At the GGA-PBEsol level, Ti4C3N (#221) shows a ΔH_f of -1.21 eV/atom.
According to PBE+D3(BJ), AuH4BiO4 (#10) has a ΔH_f of -0.86 eV/atom.
At the PET-OMat-S (machine-learned potential) level, Pd6Li6Zn2SnGe (#42) shows a ΔH_f of -0.46 eV/atom.
According to SCAN, Mg7SeSTe5 (#8) (remark: doubtful: it includes the strain energy of another functional's geometry) has a ΔH_f of -1.13 eV/atom.